We ran DFT-r2SCAN on V_Ag^× (next to 6 Ag and 6 Al) in Ag5Al4 [I4/mmm] (cell size N_atoms = 27) and found that its average nearest-neighbor outward relaxation at the defect site is -0.043 Å and its max. displacement of host atoms is 0.099 Å.

When V_P^× in HMgNa3O8P2 [P-1] (cell size N_atoms = 45) is calculated with DFT-r2SCAN, the average nearest-neighbor outward relaxation at the defect site is -0.217 Å and the max. displacement of host atoms is 1.190 Å.

When V_Hg^× (next to 4 Te) in ordered Cd0.5Hg0.5S0.25Te0.75 [Pmm2] (cell size N_atoms = 32) is calculated with DFT-PBEsol, the average nearest-neighbor outward relaxation at the defect site is -0.326 Å and the max. displacement of host atoms is 0.360 Å.

We ran DFT-r2SCAN on V_Mo^× (site 2 of 2) in Al9Mo3Ti4 [P4/mmm] (cell size N_atoms = 32) and found that its average nearest-neighbor outward relaxation at the defect site is -0.004 Å and its max. displacement of host atoms is 0.031 Å.